Calculated properties

Within PBE+D3(BJ), NbW3S7Se (Pm) is found to have a calculated E_gap of 0.00 eV.
aluminium arsenide (AlAs) (No. 216) (cell parameters taken from AlP) was studied in GW (G0W0@PBE), where its calculated E_gap equals 2.00 eV. In the lab, unstrained AlAs (zincblende, F-43m) shows a band gap of 2.15 eV (300 K, indirect, excitonic gap, photoluminescence).